filled skutterudite EuOs4P12: calculated and measured properties

Lattice constant a. Calculations give 8.134 Å with PBE+U. In the lab it is 8.079 Å (filled skutterudite).